Q: What does HSE give for the gallium-tungsten pair (Ga_Hf–W_Hf) in ordered Hf0.5Zr0.5O2 (Pc, monoclinic) (polar orthorhombic phase, Hf and Zr in alternate (001) planes, charge -2, spin 3/2, about C1 symmetry, nucleus: O with 2 Zr at 2.11 to 2.23 Å, 1 W at 2.19 Å and 1 Hf at 2.26 Å, 2.19 Å from the atom with the most spin)?
A: The net p spin on the atom (in its PAW sphere) is 0.019 electrons.

Q: What does PBEsol ΔSCF on r2SCAN+rVV10 geometries give for an O atom (in F2HOTi; bonded to H and Ti, and to Ti of the surface; donating an H bond to O) of the adsorbed product of the step O-TiF3* + H2O → O-TiF2(OH)* + HF (earlier: TiF4 binds at O-H and loses F as HF) on hydroxylated anatase TiO2(001) at a terminal OH coverage of 4.7 nm⁻² (adsorbate coverage of 0.78 per nm²) (remark: not checked against measurements; the real surface's full reconstruction is left out; the product may have lower forms)?
A: The core-level O 1s binding-energy shift (relative to O bonded to 2 H in gaseous H2O) is -3.20 eV.

Task: estimate the HSE06 on r2SCAN geometries result for a Ga atom (bonded to 4 O; 3.85 Å from the defect) at an O vacancy (charge +2; the missing O was bonded to 3 Ga; nearest metals Ga at 2.1 Å, Ga at 2.3 Å, Ga at 2.7 Å, Ga at 2.7 Å and Ga at 3.8 Å) in a-In-Ga-O (cation ratio In:Ga = 1:5) (remark: such values missed their lab check; a learned potential made the glass).
Answer: quadrupole coupling C_Q of ⁷¹Ga -22.9 MHz

Task: estimate the r2SCAN ΔSCF result for an In atom (neighbours O at 2.03, 2.04, 2.05 and 2.10 Å; nearest metal Ga at 3.14 Å; 2.17 Å from the defect) at an O vacancy (charge +2; the missing O was bonded to 3 In; nearest metals In at 2.2 Å, In at 2.3 Å, In at 2.4 Å, Ga at 3.6 Å and Ga at 3.8 Å) in a-In-Ga-O (cation ratio In:Ga = 3:1) (remark: not checked against measurements; a learned potential made the glass; includes a lasting rearrangement of the glass; without the cell's charged background, about 0.2 eV higher per unit of positive charge).
Answer: core-level In 3d binding-energy shift (relative to its element's mean in the defect-free film) 0.54 eV